DFT results

DFT-HSE06 predicts that CsCdMoF$_6$ [Imma, no. 74] has a calculated minimum direct band gap of 3.35 eV.
DFT-r2SCAN gives FeCo2NiN [P4/mmm] a shear modulus of elasticity of 106 GPa, a modulus of elasticity of 273 GPa, a Poisson's ratio σ of 0.29, a density ρ of 7.93 g/cm3, a bulk modulus (K) of 215 GPa and a universal elastic anisotropy (A$_U$) of 0.53.
DFT-r2SCAN predicts that La$_2$NiPt$_6$Ge [C2/m, no. 12] has a width of the hyperbolic region of 0.00 eV and a mean imaginary dielectric constant ε₂ due to interband transitions at wavelengths of 800 to 2500 nm of 37.
DFT-r2SCAN gives BaMg$_4$Cu [Pmma, no. 51] a (ρλ)_max (worst transport axis) of 36.0 ×10⁻¹⁶ Ω m².
DFT-r2SCAN predicts that Zr$_4$NiRu$_3$ [Pmmm, no. 47] has a 4d-projected local density of states at the Fermi level per eV per zirconium atom of 0.34, a 3d-projected local density of states at the Fermi level per eV per nickel atom of 0.42 and a 4d-projected local density of states at the Fermi level per eV per ruthenium atom of 0.20.
r2SCAN+rVV10 predicts that YSc$_2$Te [Cmcm, no. 63] has a 4d-projected local density of states at the Fermi level per eV per yttrium atom of 0.73, a 3d-projected local density of states at the Fermi level per eV per scandium atom of 0.97, a 5s-projected local density of states at the Fermi level per eV per tellurium atom of 0.007 and a 5p-projected local density of states at the Fermi level per eV per tellurium atom of 0.059.
DFT-r2SCAN gives Ba$_2$CoRhGa$_6$ [R-3m, no. 166] a 5d-projected local density of states at the Fermi level per eV per barium atom of 0.34, a 3d-projected local density of states at the Fermi level per eV per cobalt atom of 1.06, a 4d-projected local density of states at the Fermi level per eV per rhodium atom of 0.49, a 4s-projected local density of states at the Fermi level per eV per gallium atom of 0.032 and a 4p-projected local density of states at the Fermi level per eV per gallium atom of 0.33.
DFT-r2SCAN predicts that BaAgAl$_2$ [Cmcm, no. 63] (remark: metallic, and in good metals electrons carry most of the heat) has a B/G ratio of 1.91, a longitudinal speed of sound of 4.04 km s⁻¹, a shear-wave speed c$_s$ of 2.25 km s⁻¹, a Debye-averaged speed of sound of 2.50 km s⁻¹, a Debye temperature θ$_D$ of 251 K and a minimum lattice thermal conductivity κ$_{min}$ of 0.54 W m⁻¹ K⁻¹.
DFT-r2SCAN gives Ca$_2$YAu$_3$ [Cmmm, no. 65] a D(E$_F$) with spin-orbit interaction of 0.54 per eV per atom.
DFT-r2SCAN predicts that LaY3Sc [C2/c] has a 5d-projected local density of states at the Fermi level per eV per lanthanum atom of 0.71, a 4f-projected local density of states at the Fermi level per eV per lanthanum atom of 0.076, a 4d-projected local density of states at the Fermi level per eV per yttrium atom of 0.76 and a 3d-projected local density of states at the Fermi level per eV per scandium atom of 0.81.
r2SCAN+rVV10 gives C$_7$H$_6$ClN$_5$Zn [Cc, no. 9] a CBM effective mass of 4.00 mₑ.
DFT-r2SCAN gives BaPd2In2 [I4/mmm] a CIELAB lightness L* of 84, an a* value of -3, a b* value of 37 and a CIE 1976 a,b chroma of 37.
r2SCAN+rVV10 gives Ba$_5$Sb$_2$ [C2/c, no. 15] a mean net atomic charge of Ba from Bader analysis of 0.79 e and a mean net atomic charge of Sb from Bader analysis of -1.97 e.
DFT-HSE06 predicts that CrHf3Se6 [R-3] has a calculated band gap E$_g$ of 0.00 eV.
DFT-r2SCAN predicts that SrAg$_5$In$_7$ [Imm2, no. 44] has a mean net atomic charge of Sr from Bader analysis of 1.35 e, a mean net atomic charge of Ag from Bader analysis of -0.33 e and a mean net atomic charge of In from Bader analysis of 0.04 e.
DFT-r2SCAN gives Ba$_3$Pd$_2$Cu [Pnma, no. 62] a mean Ba Bader volume of 31.6 Å³, a mean Pd Bader volume of 36.2 Å³ and a mean Cu Bader volume of 21.4 Å³.
r2SCAN+rVV10 predicts that Cs$_6$Au$_2$HCl$_3$ [C2/m, no. 12] has a formation energy of -1.26 eV atom⁻¹.
DFT-r2SCAN gives SrAgW$_2$O$_8$ [P-1, no. 2] a shear modulus of elasticity of 36.3 GPa, a modulus of elasticity of 92.8 GPa, a Poisson's ratio σ of 0.28, a density ρ of 6.84 g/cm3, a bulk modulus (K) of 52.2 GPa and a universal elastic anisotropy (A$_U$) of 3.4.
r2SCAN+U predicts that ZnV$_2$O(PO$_4$)$_2$ [Pnma, no. 62] has a mean net atomic charge of Zn from Bader analysis of 1.47 e, a mean net atomic charge of V from Bader analysis of 2.01 e, a mean net atomic charge of P from Bader analysis of 3.88 e and a mean net atomic charge of O from Bader analysis of -1.47 e.
DFT-r2SCAN gives LaPt4Al6 [P-6m2] a mean net atomic charge of La from Bader analysis of 1.62 e, a mean net atomic charge of Pt from Bader analysis of -3.25 e and a mean net atomic charge of Al from Bader analysis of 1.89 e.
DFT-HSE06 predicts that LuAg3Cl6 [R-3] has a calculated band gap E$_g$ of 4.35 eV.
DFT-r2SCAN predicts that CsLuMnO3 [Cmcm] has a ⟨μ$_{spin}$(Mn)⟩ including induced moments of 4.92 Bohr magnetons.
DFT-r2SCAN gives Bi2InO4F [C2/m] an average volume per atom of 14.1 Å^3/atom.
DFT-r2SCAN gives Ca2RhCu [P21/m] a bulk modulus K of 47 GPa.